## pristine Mo(110), band of the antisymmetric C-H stretch of CH3 bonded to C (one mode per cell) at the reacting site before the step Et* + H* → C2H6 (earlier: C2H6 dissociates at a bond to H), in-plane cell area of 1.1 nm²
DFT-PBEsol results
average length of the stretching bonds: 1.101 Å

## anatase TiO₂(101), bare, band of the Mo-O stretch of O bonded to Mo and two Ti (mixed with the symmetric Mo-O stretch of O bonded to Mo and Ti; one mode per cell) at the reacting site after the step MoO2Cl* → MoO2* + Cl* (earlier: MoO2Cl2 dissociates at its bond to Cl), in-plane cell area of 1.2 nm²
r2SCAN+rVV10 results
remark: the product may have lower forms
average length of the stretching bonds: 1.866 Å
Cartesian force constant of the bonded pair projected onto the bond axis: 19.9 eV/Å²

## SiO₂(101) (α-cristobalite, 4.9 single silanols/nm²), band of the C-H stretch of CH2 bonded to C and N (the higher in wavenumber of 2 such; one mode per cell) at the reacting site before the step O-Hf(NEtMe)(OH)2* + H2O → O-Hf(OH)3* + HNEtMe (earlier: Hf(NEtMe)4 binds at O-H and loses NEtMe as HNEtMe, then H2O replaces the grafted group's NEtMe with OH, releasing HNEtMe (twice)), in-plane cell area of 1.6 nm²
DFT-PBEsol results
average length of the stretching bonds: 1.105 Å

## Si(100)-(2×1), with one H on each dimer atom, band of the C-C stretch of CH bonded to two C (mixed with the bend of CH bonded to two C; the 2nd highest in wavenumber of 4 such; one mode per cell) at the reacting site after the step Si-H* + SiPh(OMe)3 → Si-SiPh(OMe)2* + MeOH, 1.2 nm² cell
DFT-PBEsol results
remark: the product may have lower forms
average length of the stretching bonds: 1.396 Å

## OH-terminated amorphous InGaZnO₄ (6.9 OH nm⁻²), band of the Ga-O stretch of O bonded to Ga and Mo (mixed with the Mo-O stretch of O bonded to Ga and Mo; one mode per cell) at the reacting site before the step O-MoO2Cl* + H2O → O-MoO2(OH)* + HCl (earlier: MoO2Cl2 binds at O-H and loses Cl as HCl), in-plane cell area of 1.2 nm²
r2SCAN+rVV10 results
remark: one small patch, and a learned potential made the glass
average length of the stretching bonds: 1.831 Å
Cartesian force constant of the bonded pair projected onto the bond axis: 12.2 eV/Å²

## OH/H-terminated Ge(100)-(2×1) (one of each per dimer, all OH on the same side of the dimer row), band of the antisymmetric Hf-N stretch of N bonded to two C and Hf (mixed with the rock of CH3 bonded to N; symmetric N-C stretch of CH3 bonded to N; one mode per cell) at the reacting site after the step O-H* + Hf(NMe2)4 → O-Hf(NMe2)3* + HNMe2, in-plane cell area of 1.3 nm²
r2SCAN+rVV10 results
remark: the product may have lower forms
average length of the stretching bonds: 2.019 Å
Cartesian force constant of the bonded pair projected onto the bond axis: 19.6 eV/Å²
relative contribution of the named vibration to the band: 50 %

## bare Rh(111), band of the Mo-O stretch of O bonded to Mo (one mode per cell) at the reacting site after the step MoO2Cl* → MoO2* + Cl* (earlier: MoO2Cl2 dissociates at its bond to Cl), 1.0 nm² cell
DFT-PBEsol results
remark: the product may have lower forms
average length of the stretching bonds: 1.698 Å

## bare Ru(0001), band of the Pt-C stretch of CH3 bonded to Pt (mixed with the skeletal bend at C bonded to three C and Pt; skeletal bend at CH bonded to two C, Pt and Ru; one mode per cell) at the reacting site after the step Pt(MeCp)Me3 → C9H15Pt* + H* (Pt(MeCp)Me3 dissociates at a C-H bond of the ring's methyl), 1.0 nm² cell
DFT-PBEsol results
remark: the product may have lower forms
average length of the stretching bonds: 2.035 Å

## bare Pt(111), band of the Pt-O stretch of O bonded to Mo and Pt (mixed with the skeletal bend at Mo bonded to Cl, two O and three Pt; one mode per cell) at the reacting site after the step MoO2Cl2 → MoO2Cl* + Cl*, 1.1 nm² cell
r2SCAN+rVV10 results
remark: the product may have lower forms
average length of the stretching bonds: 2.126 Å
Cartesian force constant of the bonded pair projected onto the bond axis: 4.4 eV/Å²
relative contribution of the named vibration to the band: 75 %

## adsorbate-free hexagonal La₂O₃(0001), band of the antisymmetric C-H stretch of CH3 bonded to Si (the higher in wavenumber of 2 such; one mode per cell) at the reacting site after the step SiMe3(NMe2) → SiMe3* + NMe2*, in-plane cell area of 1.2 nm²
rev-vdW-DF2 results
remark: the product may have lower forms
average length of the stretching bonds: 1.100 Å

## amorphous Si3N4 with 4.3 NH2 and 4.3 NH per nm², band of the Si-N stretch of NH bonded to two Si (mixed with the Si-N stretch of NH2 bonded to Si; one mode per cell) at the reacting site after the step N-H* + Hf(NMe2)4 → N-Hf(NMe2)3* + HNMe2, 1.2 nm² cell
rev-vdW-DF2 results
remark: one small patch, and a learned potential made the glass; the product may have lower forms
average length of the stretching bonds: 1.726 Å

## (1̄11) facet of monoclinic HfO₂ hydroxylated to 2.3 terminal and 2.3 bridging OH sites per nm², band of the C-C stretch of CH3 bonded to C (one mode per cell) at the reacting site after the step O-H* + ZnEt2 → O-ZnEt* + C2H6, in-plane cell area of 1.3 nm²
DFT-PBEsol results
remark: the product may have lower forms
average length of the stretching bonds: 1.530 Å

## OH/H-terminated GaAs(110) (one OH on each surface Ga, one H on each surface As), band of the O-H stretch of OH bonded to Ga (the higher in wavenumber of 2 such; one mode per cell) at the reacting site after the step O-H* + SiMe3(NMe2) → O-SiMe3* + HNMe2, in-plane cell area of 1.4 nm²
rev-vdW-DF2 results
remark: the product may have lower forms
average length of the stretching bonds: 0.974 Å

## NH₂/H-terminated AlN(101̄0) (one NH₂ on each surface Al, one H on each surface N), band of the antisymmetric Al-N stretch of NH bonded to three Al (9 modes per cell), in-plane cell area of 0.9 nm²
DFT-PBEsol results
average length of the stretching bonds: 1.894 Å

## fluorinated wurtzite ZnO(10-10), with 11.9 F per nm², band of the symmetric Zn-F stretch of F bonded to two Zn (4 modes per cell), in-plane cell area of 1.3 nm²
DFT-PBEsol results
average length of the stretching bonds: 1.943 Å

## pristine Al(111), band of the Al-O stretch of O bonded to Al and Mo (mixed with the Mo-O stretch of O bonded to Al and Mo; the lower in wavenumber of 2 such; one mode per cell) at the reacting site after the step MoO2Cl2 → MoO2Cl* + Cl*, in-plane cell area of 1.1 nm²
r2SCAN+rVV10 results
remark: the product may have lower forms
average length of the stretching bonds: 1.791 Å
Cartesian force constant of the bonded pair projected onto the bond axis: 11.8 eV/Å²
relative contribution of the named vibration to the band: 63 %